Task: estimate the r2SCAN+D3(BJ) result for a 2D sheet of ordered Hf0.5Zr0.5STe (P2/m) (1 layer thick).
Answer: enthalpy of formation -1.34 eV/atom

Q: What does vdW-DF-C09 give for IrNiSn4 (P4/mmm) (remark: doubtful: it includes the strain energy of another functional's geometry)?
A: The enthalpy of formation is -0.15 eV/atom.

Task: estimate the DFT-PBEsol result for zircon-type ScVO4 (I41/amd).
Answer: enthalpy of formation -2.97 eV/atom

Q: What does MACE-MPA-0 (machine-learned potential) give for Y5SiTe5 (C2/m)?
A: The enthalpy of formation is -1.36 eV/atom.

Task: estimate the mBEEF result for Pd2Au2Al (I4/mmm) (remark: doubtful: it includes the strain energy of another functional's geometry).
Answer: enthalpy of formation -0.58 eV/atom

Task: estimate the SevenNet-0 (machine-learned potential) result for Cr2TiHf2N5 (Imm2).
Answer: enthalpy of formation -1.22 eV/atom

Task: estimate the HSE06+D3(BJ) result for NbTi2Sn2S10 (C2/m) (remark: doubtful: it includes the strain energy of another functional's geometry).
Answer: enthalpy of formation -1.05 eV/atom

Task: estimate the MACE-MPA-0 (machine-learned potential) result for BaSnCuSe3 (P21/m).
Answer: enthalpy of formation -0.88 eV/atom